Calculated properties

- CuPd3Mn2 (P4/mmm, #123): DFT (LDA) (remark: doubtful: it includes the strain energy of another functional's geometry) formation energy -0.04 eV/atom
- Rb4HClBr2 (P2/m): DFT-PBEsol (remark: doubtful) conduction-band effective mass 0.85 m0
- Pb2RbCsSTe2 (Cm, #8), +1.8% [001]/[010] shear strain: DFT-PBEsol theoretical bandgap energy 0.83 eV
- Al2B4AsP5 (Cm, #8): DFT-PBEsol (remark: doubtful: it relaxed to a cell whose proportions differ from the given one's by over 8%) volume per atom 14.6 Å³ per atom
- Ga2Mg6N (Fm-3m, #225): r2SCAN+SOC DOS near E_F (about ±0.2 eV) 0.411 states/eV per atom
- In2AgNaS2Te2 (C2, #5): DFT-PBEsol volume per atom 29.0 Å³ per atom
- TiY3O (Pm-3m, #221): PBEsol+DMFT theoretical bandgap energy 0.00 eV
- ordered Hf0.5Zr2.5N (C2, #5): DFT-PBEsol polycrystalline longitudinal elastic wave velocity v_l 5.482 km s⁻¹, polycrystalline transverse sound velocity 2.918 km s⁻¹, Debye temperature derived from elastic moduli 373.1 K
- SrPbF6 (R-3): TPSS theoretical lowest direct band-gap energy E_dir 3.097 eV
- AlHf4N2Te (P-6m2, #187): DFT (LDA) (remark: doubtful: it includes the strain energy of another functional's geometry) formation energy -1.35 eV/atom
- Mo2Si3C5 (R3m, #160), (0001)-plane biaxial strain: +1%: DFT (r2SCAN) DOS near E_F (about ±0.2 eV) 0.354 states/eV per atom, strain energy per atom 3.176 meV/atom, average of the two in-plane principal stresses (tension taken as positive) 4.413 GPa
- ordered In0.25Ga0.75Te0.5Se0.5 (R3m, #160), (0001)-plane biaxial strain: -1%: PET-OMat-S+D3(BJ) (machine-learned potential) strain energy per atom 1.418 meV/atom, average of the two in-plane principal stresses (tension taken as positive) -0.861 GPa
- PdBaGe3 (I4mm, #107), 0.5 GPa: hybrid DFT (HSE06) DOS near E_F (about ±0.2 eV) 0.318 states/eV per atom
- Ga3AlCaO7 (P1, #1), uniaxial strain ε = +1% along [010]: EV93 theoretical bandgap energy 3.55 eV
- Ca2LiNS (P4/mmm, #123): DFT-PBEsol (remark: doubtful) static ε_r 26.8
- Ti3TaSi2Ge2 (Pmmm, #47): r2SCAN+SOC DOS near E_F (about ±0.2 eV) 0.546 states/eV per atom
- Cu3LiO2 (P2, #3): hybrid DFT (HSE06) theoretical bandgap energy 2.56 eV
- Sr2PtZn (R3m): MACE-MPA-0 (machine-learned potential) (remark: without LO-TO splitting) highest optical phonon frequency at Γ 178 1/cm
- AlBa2SbO6 (Fm-3m, #225): hybrid DFT (HSE06) volume per atom 12.6 Å³ per atom
- nickel disilicide (Fm-3m, #225), uniaxial strain ∥ [110]: +3%, transverse dimensions constant: DFT (r2SCAN) average distance from each atom to its closest neighbor 2.343 Å, shortest center-to-vertex distance in the Si coordination polyhedron 2.343 Å, distance from silicon to the furthest atom in its first coordination sphere 2.369 Å
- Cu8PtNi (P2/m, #10): DFT (r2SCAN) (remark: without LO-TO splitting) highest optical phonon frequency at Γ 272 1/cm
- Hf2PdTe6 (R-3): BEEF-vdW formation energy -0.56 eV/atom
- Pt2Mo5Ti (P-4m2, #115): PET-OMat-S (machine-learned potential) formation energy -0.24 eV/atom
- GaMn2Cr (Fm-3m, #225): DFT-PBEsol (remark: doubtful) formation energy -0.08 eV/atom